Calculations on the (110) surface of Ti2MoPd (Fm-3m) (6.6 Å film) with r²SCAN yield a density of states within about 0.2 eV of the Fermi level of 0.879 states/eV per atom. With r²SCAN, we obtain for Co2Cu5 (C2/m, no. 12) a density of states within about 0.2 eV of the Fermi level of 0.502 states/eV per atom, a spin polarisation near the Fermi level of -42.43 % and a largest spin moment on one atom of 1.889 μB.